Q: What does r2SCAN+rVV10 give for vanadium pentoxide in C2/m?
A: The m<sub>e</sub>* (DOS) is 3.0 m_e, the effective density of states in the conduction band at 300 K is 1.3e+20 cm⁻³, the energy distance from the lowest conduction band to the next is 1.32 eV, the effective mass of a hole (m*<sub>h</sub>) is 2.5 m_e, the hole DOS effective mass is 6.0 m_e and the effective density of states at the valence band edge at 300 K is 3.7e+20 cm⁻³.